B2 NiAl (Pm$\bar{3}$m)
functional: PET-OMat-S (machine-learned potential)
remark: without LO-TO splitting
highest-frequency Γ mode without LO–TO splitting: 293 cm-1

HgZn$_{6}$Se$_{7}$ (mercury zinc selenide) (R3m)
functional: r²SCAN
elastic-constant Debye temperature T$_{D}$: 249.0 K

CuMoF$_{6}$ (copper molybdenum fluoride) (R$\bar{3}$)
functional: CHGNet 0.3.0 (machine-learned potential)
mean atomic volume: 13.8 Å³/atom

PtNi$_{4}$Al$_{5}$ intermetallic (P4/m), (001) biaxial strain, ε = -3%
functional: r²SCAN
mean density of states in a window of roughly ±0.2 eV centred on E$_{F}$: 0.385 states/eV per atom
energy difference ΔE with respect to the unstrained lattice: 7.987 meV/atom
average in-plane stress (tensile positive): -2.624 GPa

TaPd$_{7}$ intermetallic (I4/mmm), (110) biaxial strain, ε = +3%
functional: r²SCAN
remark: doubtful
energy difference ΔE with respect to the unstrained lattice: 27.73 meV/atom

InGa$_{3}$Al$_{4}$N$_{2}$Sb$_{6}$ (Cm)
functional: r²SCAN
density ρ: 4.702 g/cc
mean nearest-neighbour (NN) spacing: 2.400 angstrom
lattice parameter a: 26.52 angstrom
b lattice parameter: 4.245 angstrom
cell length c: 7.580 angstrom
cell angle beta (conventional cell): 99.85 degrees

Y$_{2}$NiPdSi (yttrium nickel palladium silicide) (Imm2)
functional: r2SCAN+rVV10
remark: doubtful: it includes the strain energy of another functional's geometry
formation energy: -0.80 eV/atom

FrK$_{2}$Ag$_{3}$Sb$_{2}$ (francium potassium silver antimonide) (R$\bar{3}$m)
functional: PET-MAD-S 1.6 (machine-learned potential)
remark: without LO-TO splitting
highest-frequency Γ mode without LO–TO splitting: 197 cm-1